Computed values

compound & symmetry & case & theory & remark & result \\
\hline
trigonal potassium hexafluorogermanate & - & terbium-on-potassium substitution (TbK) & HSE06 & further charges may be stable; 4f levels left out & E(0/2+) - E_VBM 5.69 eV; E_CBM - E(0/2+) 3.06 eV \\
In12Ga4Ir2O15 & No. 34 & vacancy on the oxygen sublattice (VO), site 4c at 0.2 0.56 0.23 & DD-RSH-CAM & further charges may be stable; By its imaginary polar vibration the perfect crystal would distort at 0 K, and these numbers are for the undistorted form & E(0/2+) - E_VBM 1.61 eV; E_CBM - E(0/2+) 1.05 eV \\
double perovskite Ba2ScSbO6 & - & fluorine-on-oxygen substitution (FO) & r2SCAN with HSE06 band edges & - & E(-/+) - E_VBM 3.96 eV; E_CBM - E(-/+) 1.38 eV \\
molybdenum trioxide & No. 176 & vacancy on the oxygen sublattice (VO), site 6h at 0.01 0.28 0.25 & r2SCAN with HSE06 band edges & further charges may be stable & E(+/2+) - E_VBM 1.97 eV; E_CBM - E(+/2+) 2.35 eV \\
anatase TiO2 & I41/amd & Mg on Ti's site & HSE06 & the host may rearrange around Mg_Ti(+2); the host may rearrange around Mg_Ti(+1) & E(+/2+) - E_VBM 0.56 eV; E_CBM - E(+/2+) 3.09 eV \\
LaZnSbO & No. 129 & carbon-on-antimony substitution (CSb) & r2SCAN with HSE06 band edges & - & E(-/0) - E_VBM 0.01 eV; E_CBM - E(-/0) 0.57 eV \\
wolframite-type gallium tantalate & No. 13 & vacancy on the oxygen sublattice (VO), site 4g at 0.23 0.11 0.92 & DD-RSH-CAM & - & E(0/2+) - E_VBM 4.52 eV; E_CBM - E(0/2+) 1.83 eV; E(-/0) - E_VBM 5.35 eV; E_CBM - E(-/0) 1.00 eV; E(2-/-) - E_VBM 6.00 eV; E_CBM - E(2-/-) 0.36 eV \\
2H-tungsten diselenide & - & vacancy on the selenium sublattice (VSe) & r2SCAN+rVV10 with HSE06 band edges & - & E(-/0) - E_VBM 1.16 eV; E_CBM - E(-/0) 0.34 eV \\
marcasite-type iron diphosphide & - & vacancy on the phosphorus sublattice (VP) & r2SCAN with HSE06 band edges & - & E(-/0) - E_VBM 1.02 eV; E_CBM - E(-/0) 0.54 eV \\
alpha-alumina & - & hafnium-on-aluminum substitution adjacent to a magnesium-on-aluminum substitution (HfAl–MgAl) & r2SCAN & - & E(-/0) - E_VBM 6.42 eV; E(2-/-) - E_VBM 6.99 eV \\
Zn2GaO2N & No. 36 & antisite gallium on the zinc sublattice (GaZn) & r2SCAN with HSE06 band edges & - & E(0/+) - E_VBM 2.61 eV; E_CBM - E(0/+) 0.03 eV \\
Pb5Zr4TiO15 & Cm & Zr on Ti's site & HSE06 & - & E(-/0) - E_VBM 3.74 eV; E_CBM - E(-/0) 0.26 eV \\